Simulation summary

1. tetragonal N4 O3 Si3 Y2 in P-421m, (100)-oriented surface, 11.5-Å-thick slab: HSE06@PBE electron affinity 2.49 eV
2. tetragonal Mo1 O5 V1 in P4/n, two-dimensional structure, 2-layer slab: vdW-DF-cx density of states within about 0.2 eV of the Fermi level 0.137 states/eV per atom, spin polarisation near the Fermi level 33.58 %, largest spin moment on one atom 0.817 μB